Calculated properties

At the transition-state theory on rev-vdW-DF2//r2SCAN+rVV10 level, dichlorobis(cyclopentadienyl)hafnium adsorbed on methylated amorphous SiO2 (a model of SiOCH), with 2.8 Si-CH3 and 1.4 OH per nm² (1.45 nm² cell) (remark: not checked against measurements; one patch of a glass that a learned potential made; the slab may have a lower form) shows an Ea(molecular desorption, 250 °C) in the Arrhenius rate law of 0.71 eV, a log10(k_des/s⁻¹) for molecular desorption at 150 °C of 9.9, a log10(k_des/s⁻¹) for molecular desorption at 250 °C of 11.5 and a log10(k_des/s⁻¹) for molecular desorption at 350 °C of 12.6.